Calculated properties

Compound & Case & Theory & Remark & Result \\
\hline
(101)-oriented alpha-cristobalite SiO$_2$ with 4.9 Q3 Si-OH surface sites per nm² & band of the antisymmetric C-H stretch of CH3 bonded to N (the lower in wavenumber of 2 such; one mode per cell) at the reacting site after the step O-HfCl3* + MeNH2 → O-HfCl2(NHMe)* + HCl (earlier: HfCl4 binds at O-H and loses Cl as HCl), 1.6 nm² surface cell & r²SCAN+rVV10 & the product may have lower forms & average length of the bonds undergoing the stretching vibration 1.094 Å; Cartesian interatomic force constant along the bond 29.5 eV/Å² \\
bare amorphous Al2O3 & surface Al atom (bonded to 4 O, and to Cl of the adsorbate; 1.0 Å below the adsorbate-free surface's top heavy atom) beside intact adsorbed ZrCl4, coverage 0.90 per nm² & PBEsol ΔSCF on r²SCAN+rVV10 geometries & its lab check passed, but had no case like this; one small patch, and a learned potential made the glass; its calibration, in a metal, may not carry over; at best metastable, as a reacted form is lower & E$_B$(Al 2p3/2) (adsorbate-free surface E$_{vac}$ = 0, calibrated to one experimental line) 80.25 eV \\